Computed values

We ran hybrid DFT (HSE06) on Ca3O5Pb (space group No. 215) and found that its conduction-band effective mass is 0.41 mₑ.
When ScIn4N5 (space group I-4m2) is calculated with SCAN, the conduction-band effective mass is 0.10 mₑ.